Calculated properties

F diffusion toward the bulk at the Al-terminated NiAl(100) surface (most weakly bound atom of a 10.6 atoms/nm² F adlayer (7 per cell), the rest remaining adsorbed, from its most stable subsurface site within 2.15 Å of the surface to its most stable site at a depth of 2.15–4.3 Å) was studied in BEEF-vdW on rescaled rev-vdW-DF2 geometries (remark: not checked against measurements; run without spin, though it may be magnetic; not the effective barrier, as the route passes a lower minimum that would trap the atom), where its energy of the saddle point relative to the starting site, without zero-point energy equals 2.85 eV.